DFT results

r2SCAN gives a (001)-oriented Ba2Si surface in Pnma (Ba termination above Si, from the bulk band edges) an IP of 1.87 eV.